We ran r2SCAN+rVV10 on the Pt(111)/Hf-ended SrHfO3(010) (orthorhombic perovskite structure) interface (remark: this method failed a lab check: a work of adhesion's change between two substrates) and found that its reversible work per unit area to separate the interface into two free surfaces is 1.46 J m-2, its work of adhesion (lesser of the work of separation and twice the metal surface energy) is 1.46 J m-2 and its angle of contact is 108 °.
When TeO2(100) (P41212) with a TaTe2(20-1) (C2/m) overlayer is calculated with r2SCAN+rVV10 (remark: this method failed a lab check: work of separation), the work per unit area to separate the interface into two free surfaces is 0.22 J m-2.
When P4/mbm Hf3Ge2(110) on P63/mmc GaSe(0001) is calculated with r2SCAN+rVV10 (remark: this method failed a lab check: work of separation), the work per unit area to separate the interface into two free surfaces is 1.29 J m-2.
When CuInSe2(110) (I-42d) with a CuI(110) (F-43m) overlayer is calculated with r2SCAN+rVV10, the reversible work per unit area to separate the interface into two free surfaces is 0.73 J m-2, the closest approach of atoms across the junction is 2.33 Å and the interface dipole energy is -0.15 eV.